Calculations on cubic TiC with r2SCAN+rVV10 yield a calculated E_g of 0.00 eV.
Calculations on Bi₃InS₆ (space group R3m) with DD-RSH-CAM with spin-orbit coupling yield a calculated E_g of 0.89 eV.
Calculations on the (001) Sb₃Se₄ surface (space group C2/m) with r2SCAN+D4 yield an E_surf of 0.12 J m⁻².
Calculations on the (011̄8) MgZnSeS surface (space group R3m) with r2SCAN yield an E_surf of 0.54 J m⁻².
Calculations on zinc-blende AlP (space group F-43m) with r2SCAN+rVV10 yield an electron effective mass for density of states calculations of 0.77 mₑ, a hole DOS mass of 2.40 mₑ, a minimum energy separation to the next conduction band for states near the CBM of 0.93 eV, an electron effective mass in the lightest direction of 0.33 mₑ, a m*_e along the heaviest axis of 0.33 mₑ and an energy separation between the CBM and the opposite-spin conduction band edge of 0.00 eV.
With the study of a defect in DD-RSH-CAM (with r2SCAN's lattice and size correction), we obtain for the Mg_In defect in c-In₂O₃ an E_C − E_D (DD-RSH-CAM) of 1.61 eV, a DD-RSH-CAM acceptor transition level of the defect relative to the valence band maximum of 2.08 eV and a DD-RSH-CAM energy separation between the deepest defect level and the nearer of the VBM and CBM of 1.61 eV.
With r2SCAN, we obtain for TbRh₃B₂ (space group P6/mmm) a mass per unit volume of 10.35 g cm⁻³, a ΔE vs. competing phases of -1 meV/atom and a DOS at E_F of 0.36 per eV per atom.
Calculations on Tl₂Te₃ (space group C2/c) with r2SCAN yield a bulk modulus of 22 GPa.
Calculations on the Oᵢ defect in In₃Te₂ (space group R3̄m) with r2SCAN+rVV10 yield an interstitial oxygen binding energy of 2.05 eV, a ΔV_rel(O_i) of 7.2 Å³ and a change in total magnetic moment of the cell on adding one O atom of 0.00 μB.
With r2SCAN, we obtain for the (110) pyrochlore Mn₂In₂O₇ surface (on: cation) (remark: with the H2O split) an E_ad of H₂O on a metal(loid) cation of -2.57 eV and a H₂O adsorption energy minus NH₃ adsorption energy on a metal/metalloid cation of -1.57 eV.
Calculations on Ba₈Sr₇TcO₂(O₂)₁₅ (space group P1) with HSE06 yield a calculated E_g of 3.22 eV.
With r2SCAN+rVV10, we obtain for Ba₃O₂ (space group I4₁md) a bulk modulus of 20 GPa.